First-principles data

Zr monomer on Ru(10-10) by DFT (PBEsol) -> minimum adatom–Ru distance in the ground-state adsorption geometry 2.34 angstrom, zad − z_top(clean) at the lowest-energy site 1.53 angstrom, Bader charge q in the most favorable site 1.18 e, size of the adatom's Hirshfeld spin moment at its lowest-energy binding site 0.00 μB